{"formula": "orthorhombic Zn2Ca3Sr3", "sg": "Pmm2", "xc": "BEEF-vdW", "remark": "doubtful: it includes the strain energy of another functional's geometry", "ΔE vs. Pmma order [meV per atom]": -1.771}
{"formula": "orthorhombic InAl", "sg": "Amm2", "xc": "r2SCAN", "remark": "doubtful: it includes the strain energy of another functional's geometry", "ΔE vs. Pmma order [meV per atom]": 11.88}